Calculated properties

We ran r2SCAN+rVV10 on rhombohedral antimony telluride (Sb₂Te₃) (space group R-3m) (tetradymite structure, tensile strain along [10-10], remaining stress components zero) (remark: past the first instability in r2SCAN+rVV10) and found that its length of the most stretched Sb–Te bond at 7.5% tensile strain is 3.095 Å, its length of the most stretched Sb–Te bond at 10% tensile strain is 3.138 Å, its length of the most stretched Sb–Te bond at 11.2% tensile strain is 3.170 Å, its length of the most stretched Sb–Te bond at 12.5% tensile strain is 3.198 Å, its length of the most stretched Sb–Te bond at 15% tensile strain is 3.252 Å and its length of the most stretched Sb–Te bond at 17.5% tensile strain is 3.304 Å.